Simulation summary

Task: estimate the r2SCAN result for In2V3Mo6S18 in No. 2.
Answer: ρ 4.04 g/cm³, energy relative to competing phases 87 meV atom⁻¹, cohesion energy 4.58 eV/atom and density of states at the Fermi level 0.16 per eV per atom

Q: What does r2SCAN+U+rVV10 give for TiSbO2(CO3) in Cmcm?
A: The ρ is 3.81 g/cm³, the energy relative to competing phases is 152 meV atom⁻¹ and the density of states at the Fermi level is 0.04 per eV per atom.

Task: estimate the r2SCAN result for YCuS2 in No. 62.
Answer: ρ 4.34 g/cm³, energy relative to competing phases -8 meV atom⁻¹ and cohesion energy 5.08 eV/atom

Q: What does r2SCAN give for Al2Si in No. 123?
A: The ρ is 2.53 g/cm³, the energy relative to competing phases is 203 meV atom⁻¹, the cohesion energy is 3.75 eV/atom and the density of states at the Fermi level is 0.34 per eV per atom.

Task: estimate the r2SCAN+rVV10 result for RuInAs2 in No. 6.
Answer: ρ 7.97 g/cm³, energy relative to competing phases 139 meV atom⁻¹, cohesion energy 4.12 eV/atom and density of states at the Fermi level 0.22 per eV per atom

Q: What does r2SCAN give for Ba2CuSe3 in No. 129?
A: The ρ is 5.40 g/cm³, the energy relative to competing phases is 9 meV atom⁻¹, the cohesion energy is 4.25 eV/atom and the density of states at the Fermi level is 0.27 per eV per atom.

Task: estimate the r2SCAN result for ScNbN2 in No. 194.
Answer: ρ 6.38 g/cm³, energy relative to competing phases -107 meV atom⁻¹ and cohesion energy 6.88 eV/atom

Task: estimate the r2SCAN+rVV10 result for AsSe2 in No. 5.
Answer: ρ 4.87 g/cm³, energy relative to competing phases 15 meV atom⁻¹ and cohesion energy 2.92 eV/atom

Q: What does r2SCAN+U+rVV10 give for TiO(SO3) in No. 14?
A: The ρ is 3.25 g/cm³ and the energy relative to competing phases is 144 meV atom⁻¹.

Task: estimate the r2SCAN result for Sr2Lu2O5 in No. 55.
Answer: ρ 7.41 g/cm³, energy relative to competing phases 87 meV atom⁻¹ and cohesion energy 6.34 eV/atom

Task: estimate the r2SCAN result for NbMnAuSnSi in No. 8.
Answer: ρ 8.65 g/cm³, energy relative to competing phases 135 meV atom⁻¹, cohesion energy 4.49 eV/atom and density of states at the Fermi level 0.39 per eV per atom

Q: What does r2SCAN give for YFe5 in I4mm?
A: The ρ is 6.92 g/cm³, the energy relative to competing phases is 84 meV atom⁻¹, the cohesion energy is 4.50 eV/atom and the density of states at the Fermi level is 0.63 per eV per atom.

Task: estimate the r2SCAN result for Fe6IrO12 in R-3.
Answer: ρ 6.23 g/cm³ and cohesion energy 5.05 eV/atom

Task: estimate the r2SCAN+rVV10 result for Sc2Ge2Te5 in No. 6.
Answer: ρ 5.61 g/cm³, energy relative to competing phases 57 meV atom⁻¹ and cohesion energy 4.00 eV/atom

Task: estimate the r2SCAN+U result for V2MoO4 in Imma.
Answer: ρ 5.38 g/cm³

Task: estimate the r2SCAN result for Ba7Ru3Nb4O21 in R3.
Answer: ρ 6.96 g/cm³, energy relative to competing phases 33 meV atom⁻¹, cohesion energy 6.15 eV/atom and density of states at the Fermi level 0.22 per eV per atom